Calculated properties

At the HSE06 (relaxed in HSE06) level, interstitial hydrogen in amorphous indium silicon oxide (In:Si = 5:1) (averaged across sites) (remark: a learned potential made the glass; not checked against measurements; the RPA puts such levels lower in energy; some of its traps are shallow in r2SCAN, and may ionise in a larger cell) shows a (-1/+1) transition level below the conduction band of -0.68 eV and a position of the +1/-1 charge-state transition below the conduction band bottom, once each charge state has taken any downhill hop of -0.75 eV.

According to DD-PBE0, interstitial hydrogen in amorphous indium tin oxide (In:Sn = 9:1) (sample #1, 153 atoms) (remark: a learned potential made the glass; not checked against measurements) has a level depth EC − ε(+1/-1) with each charge at its own most stable site (charge -1 limited to the hydride form) of -1.37 eV and a (+1/-1) charge transition level below the conduction band minimum, between the most stable site of each charge state of -0.96 eV.

At the HSE06 (relaxed in HSE06) level, H interstitial in amorphous In-Sn-Zn-O (In:Sn:Zn = 4:1:1) (sample #5, 150 atoms) (remark: a learned potential made the glass; not checked against measurements; the RPA puts such levels lower in energy) shows a level depth EC − ε(+1/-1) with each charge at its own most stable site (charge -1 limited to the hydride form) of -1.32 eV and a (+1/-1) charge transition level below the conduction band minimum, between the most stable site of each charge state of -0.90 eV.

According to r²SCAN, low-density amorphous InGaZnO4 (5.24 g/cm³) with an O vacancy (averaged across sites) (remark: a learned potential made the glass; not checked against measurements; the RPA puts such levels lower in energy) has a (0/+2) transition level below the conduction band of -0.06 eV and a position of the +2/0 charge-state transition below the conduction band bottom, once each charge state has taken any downhill hop of -0.14 eV.

At the DD-PBE0 level, interstitial hydrogen in amorphous indium tungsten oxide (In:W = 5:1) (averaged across sites) (remark: a learned potential made the glass; not checked against measurements; single trapped electrons weren't searched, and may be lower in hybrids) shows a (-1/+1) transition level below the conduction band of -0.01 eV, a position of the +1/-1 charge-state transition below the conduction band bottom, once each charge state has taken any downhill hop of 0.00 eV and a depth of the (+1/-1) level below the conduction band edge with only the hydride included in charge state -1 of -0.41 eV.

According to HISS, interstitial oxygen in amorphous indium gallium oxide (In:Ga = 1:5) (where at net charge 0 the defect is a peroxide dumbbell, its two O ends bound to Ga at 2.00/2.09 Å and 1.87/1.99 Å respectively) (remark: a learned potential made the glass; not checked against measurements, and a related check on crystals missed; a single hole may be bound too weakly; one site in one model) has a (-2/-1) double acceptor level below the conduction band of 2.54 eV and a (-2/-1) double acceptor level above the valence band of 1.64 eV.

According to HISS, amorphous In2O3 containing an O_i defect (site where the 0 charge state forms a peroxide anion, one O coordinated to three In at 2.17, 2.46 and 2.46 Å, the other to two In at 2.12 and 2.22 Å) (remark: a learned potential made the glass; not checked against measurements, and a related check on crystals missed; a single hole may be bound too weakly; one site in one model; may include the glass's own relaxation) has a (-2/-1) double acceptor level below the conduction band of 1.45 eV and a (-2/-1) double acceptor level above the valence band of 1.48 eV.

According to HSE06 (relaxed in HSE06), O interstitial in amorphous In-Ga-Zn-O (In:Ga:Zn = 5:1:3) (site hosting a peroxide anion at net defect charge 0, cation–O distances 2.03 Å (Zn), 2.18 and 2.65 Å (both In) for one atom, 2.10 and 2.16 Å (both In) for the other) (remark: a learned potential made the glass; not checked against measurements, and a related check on crystals missed; the RPA puts such levels lower in energy; one site in one model) has a (-2/0) transition level below the conduction band of 0.77 eV.

At the HSE06 level, interstitial H in amorphous In-W oxide (In:W = 14:1) (mean over sites) (remark: a learned potential made the glass; not checked against measurements; the RPA puts such levels lower in energy; single trapped electrons weren't searched, and may be lower in hybrids; some of its traps are shallow in r2SCAN, and may ionise in a larger cell) shows a (-1/+1) transition level below the conduction band of -0.83 eV and a position of the +1/-1 charge-state transition below the conduction band bottom, once each charge state has taken any downhill hop of -0.84 eV.